First-principles data

[r²SCAN] NiRh3 (Pm-3m): calculated band gap = 0.00 eV
[HSEsol] K7Ba8CuNb8S32 (P1): calculated band gap = 3.03 eV
[the study of doping limits (r²SCAN+rVV10, against HSE06's band edges)] ZnIn2(P2S6)2 (P2): n-type doping limit below the conduction-band bottom = 1.07 eV
[r²SCAN] Co7IrPt24 (Pm-3m): shear modulus = 99 GPa, Young's modulus = 263 GPa